DFT results

At the PET-OMat-S (machine-learned potential) level, V$_3$Ta$_5$ [P4/mmm] shows a Hill shear modulus of 27.11 GPa, a VRH Young's modulus of 77.34 GPa, a single-crystal elastic constant C11 of 225.5 GPa, a single-crystal elastic constant C12 of 150.1 GPa, a single-crystal elastic constant C13 of 150.1 GPa and a single-crystal elastic constant C33 of 229.5 GPa.

According to PET-OMat-S (machine-learned potential), Li$_2$MgBr$_2$Cl$_2$ [Cmmm] has a Hill shear modulus of 10.55 GPa, a VRH Young's modulus of 27.40 GPa, a Γ-point frequency of the computational cell's topmost phonon branch of 336.2 cm⁻¹, an enthalpy of mixing ΔH$_{mix}$ from the Cmmm end members Li$_2$MgBr$_4$ and Li$_2$MgCl$_4$ of 8.688 meV/atom, a Hill-averaged Poisson ratio of 0.298 and a polycrystalline longitudinal sound velocity of 3.563 km s⁻¹.

At the SevenNet-l3i5 (machine-learned potential) level, Ca$_3$YSc$_2$Pt$_6$ [C2] shows a Hill shear modulus of 24.64 GPa, a VRH Young's modulus of 67.94 GPa, a Γ-point frequency of the computational cell's topmost phonon branch of 215.5 cm⁻¹, an enthalpy of mixing ΔH$_{mix}$ from the Amm2 end members CaYPt$_2$ and CaScPt$_2$ of -1.663 meV/atom, a Hill-averaged Poisson ratio of 0.379 and a polycrystalline longitudinal sound velocity of 3.657 km s⁻¹.

At the SevenNet-l3i5 (machine-learned potential) level, SrMn$_2$NAs [Cmcm] shows a Hill shear modulus of 34.35 GPa, a VRH Young's modulus of 86.61 GPa, a Hill-averaged Poisson ratio of 0.261, a polycrystalline longitudinal sound velocity of 4.275 km s⁻¹, a shear sound speed (polycrystalline) of 2.432 km s⁻¹ and a Debye temperature (elastic) of 316.9 K.

According to DFT (r2SCAN), GaAl2N3 [C222] has a Hill shear modulus of 124.8 GPa, a VRH Young's modulus of 311.7 GPa, a Hill-averaged Poisson ratio of 0.248, an empirical Vickers hardness estimate of 18.85 GPa and a polycrystalline longitudinal sound velocity of 9.344 km s⁻¹.

According to PET-OMAD-S (machine-learned potential), GaAlO3 [R-3] has a Hill shear modulus of 118.2 GPa, a VRH Young's modulus of 301.5 GPa, a single-crystal elastic constant C11 of 416.8 GPa, a single-crystal elastic constant C12 of 159.0 GPa, a single-crystal elastic constant C13 of 121.0 GPa and a single-crystal elastic constant C33 of 389.0 GPa.

According to SevenNet-0 (machine-learned potential), PbLaO$_2$F [P2$_1$/m] has a Hill shear modulus of 17.59 GPa, a VRH Young's modulus of 45.59 GPa, a Hill-averaged Poisson ratio of 0.296, a polycrystalline longitudinal sound velocity of 3.059 km s⁻¹, a shear sound speed (polycrystalline) of 1.647 km s⁻¹ and a Debye temperature (elastic) of 200.6 K.

According to PET-MAD-S 1.6 (machine-learned potential), LaYCuGe [Amm2] has a Hill shear modulus of 29.04 GPa, a VRH Young's modulus of 75.03 GPa, a Hill-averaged Poisson ratio of 0.292, a polycrystalline longitudinal sound velocity of 4.007 km s⁻¹, a shear sound speed (polycrystalline) of 2.172 km s⁻¹ and a Debye temperature (elastic) of 248.3 K.